- ScMoC2 in P63/mmc, element: C, hole: whole: r2SCAN, with a whole hole C K-edge energy at the first inflection point (full core hole) 281.4 eV, energy of the first absorption maximum at the carbon K edge in the full-core-hole (FCH) approximation 281.8 eV, C K-edge XANES first-peak cross section (full core hole) 0.505 Mb, position of the most intense feature in the carbon K-edge spectrum calculated with a full 1s hole 286.0 eV